First-principles data

MnAl₂VSe₅ [Cm] by r²SCAN → formation enthalpy -0.98 eV/atom
Sc₄N [Cmce] by r²SCAN → formation enthalpy -0.81 eV/atom
CuGe₂Sb₂ [P3̄m1], spin-paired calculation by r2SCAN+rVV10 → formation enthalpy 0.04 eV/atom
TaFe₂Rh [P4/mmm] by r²SCAN → formation enthalpy -0.22 eV/atom